Computed values

| compound | system | method | Bader net atomic charge on the reacting Hf atom, transition state [e] | Bader net atomic charge on the reacting O atom, transition state [e] | Bader net atomic charge on the reacting H atom, transition state [e] | Bader net atomic charge on the reacting Zr atom, transition state [e] | Bader net atomic charge on the reacting N atom, transition state [e] |
|---|---|---|---|---|---|---|---|
| hydroxylated m-HfO$_2$($\bar{1}$11) (2.3 terminal OH nm⁻², 2.3 bridging OH nm⁻²) | reaction O-H* + O-Zr(C5H5)(NMe2)2* → (O)2Zr(C5H5)(NMe2)* + HNMe2 (later ligand exchange; following O-H* + ZrCp(NMe2)3 → O-Zr(C5H5)(NMe2)2* + HNMe2; the grafted Zr is bonded to two O of the surface), surface supercell of 1.31 nm² | r2SCAN+rVV10 | 2.67 | -1.30 | 0.57 | 2.40 | -1.20 |